Computed values

ordered Ca2In0.5Ga2.5Si in Imm2, No. 44 was studied in HSE, where its computed bandgap equals 0.00 eV.
When unstrained TaPt (phase not stated) is measured, the band gap is 0 eV (a metal, no gap). TaPt in Pmma (-1% uniaxial strain along [001]) was studied in DFT-LDA, where its computed bandgap equals 0.00 eV.
ordered Sn0.25Ge0.75Se0.75Te0.25 in Pm, No. 6 ((001) biaxial strain, ε = -2.4%) was studied in MS1 (remark: doubtful: the gap is so narrow that the bands may be crossed or inverted), where its computed bandgap equals 0.13 eV.
alpha-Bi2SeO5 ((100) biaxial strain, ε = +0.8%) was studied in RS-DDH, where its computed bandgap equals 4.46 eV.
Within HSE, Br1 O1 Sc1 in P4/nmm, No. 129 is found to have a computed bandgap of 4.78 eV.
Cs2 F6 Hf1 in P-3m1, No. 164 was studied in GGA-PBEsol, where its computed bandgap equals 7.41 eV.
Au1 Ba1 Ge2 Pt1 in I-4m2, No. 119 was studied in HSE03+SOC, where its computed bandgap equals 0.00 eV.
Br4 K3 Tl1 in Pm-3m, No. 221 was studied in r²SCAN, where its computed bandgap equals 3.40 eV.
Within HSEsol, ScZn2 in Cmmm is found to have a computed bandgap of 0.00 eV.
Within HSE, TaTi2InB in P4/mmm is found to have a computed bandgap of 0.00 eV.
Within r²SCAN, Cd2SnPbPAs3 in P1 is found to have a computed bandgap of 0.00 eV.
Within DD-RSH-CAM, Br2 I1 La1 in R-3m, No. 166 is found to have a computed bandgap of 4.04 eV.